Computed values

Formula & System & Theory & Remark & Result \\
\hline
tungsten in place of an ruthenium atom in amorphous Ru$_{46}$W$_{28}$N$_{26}$ & mean over sites & RPBE on r2SCAN geometries & not checked against measurements; a learned potential made the glass; only 2 sites gave a value & E$_{sub}$ with μ_W and μ_Ru set to the bulk elements -0.46 eV \\
bare, siloxane-bridged (0001) surface of α-quartz SiO$_{2}$ & reaction GaMe3 → GaMe2* + Me* (dissociative adsorption), 1.44 nm² cell & r2SCAN+rVV10 & charges from the smooth valence density & net Bader charge of the reacting Si at the TS 3.12 e; net Bader charge of the reacting O at the TS -1.51 e; net Bader charge of the reacting Ga at the TS 1.39 e; net Bader charge of the reacting C at the TS -0.71 e \\
w-aluminium nitride & ($\mathrm{N_{i}}$ + $\mathrm{N_{i}}$) complex, charge +1, C1 symmetry, local vibrational mode: the 2nd highest of 3, shared by the defect's N and N & r2SCAN & - & harmonic vibrational wavenumber 1222 cm⁻¹; harmonic wavenumber ν̃ with both of the defect's nitrogen-14 atoms replaced by nitrogen-15 1190 cm⁻¹; harmonic vibrational wavenumber after ¹⁴N → ¹⁵N isotopic substitution of one N atom 1.41 Å from the defect's N 1214 cm⁻¹ \\
In at the coincidence interface of Mo(110) with Ta-terminated WC-type TaN(0001) & one solute atom per 1.05 nm², matched at 15:14 surface cells, rotated by 0.4°, TaN strained by 1.4% and -0.7% & RPBE & the same calculation in r2SCAN missed its lab check; an idealized interface, with no sites tried inside the TaN & Rice-Wang change in work of separation per solute atom, solute on the TaN fracture surface (negative if embrittling) -1.58 eV \\
OH adsorbed on O-precovered Ir(211) with 9.1 O atoms per nm² & 1.09 nm² cell & rev-vdW-DF2 & the layer rearranges into a higher form than its reference, and a lower one may exist; the layer has a lower arrangement that the search missed; the search may have missed a lower arrangement of the layer & shortest O–Ir bond length between adsorbate and surface 2.07 Å; length of the O–H bond in the adsorbed state 0.98 Å \\
a-In–Ga–Zn–O with cation ratio In:Ga:Zn = 1:4:1 & O atom (neighbours Ga at 1.81 Å (which has 4 O), Ga at 1.92 Å (6 O), Ga at 1.94 Å (5 O)), defect-free, quenched sample 4, 1 eV broadening, energy scale calibrated to ZnO's measured peak & r2SCAN with half a core hole & such values missed their lab check; a learned potential made the glass & O K-edge XANES onset energy at σ = 0.25 Mb 533.18 eV; normalized first moment of the O K-edge XAS spectrum over 528–548 eV 539.47 eV; O K-edge NEXAFS peak position (1st of 3) 535.2 eV; O K-edge absorption peak energy (2nd of 3 peaks) 537.6 eV; photon energy at the 3rd of 3 O K-edge absorption maxima 541.7 eV \\
outdiffusion of hydrogen at the Al$_{3}$Ti(110) surface with Al termination & 1.4 H atoms/nm², from its most stable site 2.15 to 5 Å deep to that up to 2.15 Å deep & r2SCAN+rVV10 on rescaled rev-vdW-DF2 geometries & not checked against measurements & overall activation barrier E$_{a}$ (not ZPE-corrected) 0.25 eV \\
non-crystalline As$_{2}$Se$_{3}$ & one He atom, at one cell's bottleneck, centred 2.08 Å from the nearest atom of the undisturbed glass, closest contact He to Se 2.61 Å, at the transition state & r2SCAN+rVV10 & a learned potential made the glass; a lower path may be missing & highest harmonic frequency of the guest (host atoms fixed) 390 cm⁻¹; guest harm. vib. freq. (2nd highest, glass fixed) 320 cm⁻¹ \\